- ZrHfTiPdSi4 (Pm), 2 + 2 superlattice: PBEsol mean Ti–neighbor distance (7 nearest neighbors) 2.648 Å, mean Hf–neighbor distance (7 nearest neighbors) 2.723 Å